DFT results

| formula | case | theory | remark | result |
|---|---|---|---|---|
| Co(cyclo[CCHCHCHCH]) adsorbed on Si-terminated CoSi2(111) | - | rev-vdW-DF2 | - | nearest surface Si distance from adsorbate Co 2.38 angstrom; shortest adsorbate-surface Co-Co bond length 2.66 angstrom; nearest surface Si distance from adsorbate C 1.90 angstrom; longest Co-C bond length in the adsorbate 2.13 angstrom; max. C-C bond length (adsorbate) 1.45 angstrom |
| atomic Co adsorbed on Co/Si-terminated CoSi(100) precovered with 15.4 Si per nm² | 1.17 nm² cell | rev-vdW-DF2 | the surface itself rearranges; the layer rearranges into a higher form than its reference, and a lower one may exist | nearest surface Si distance from adsorbate Co 2.24 angstrom; shortest adsorbate-surface Co-Co bond length 2.67 angstrom |